DFT (r2SCAN) gives Sc3NbNi8 (space group R3m, rhombohedral) a maximum ρλ over the transport axes of 25.8 ×10⁻¹⁶ Ω m².
r2SCAN+rVV10 predicts that BaCaMgAs2 (space group Cmc21) has an electron DOS effective mass of 0.47 mₑ, an effective density of states at the conduction band edge at room temperature of 8.1e+18 cm^-3, an energy difference between the first and second conduction bands of 1.25 eV, a hole mass of 0.45 mₑ, a DOS effective mass m*_DOS (holes) of 0.58 mₑ and an effective DOS N_v (T = 300 K) of 1.1e+19 cm^-3.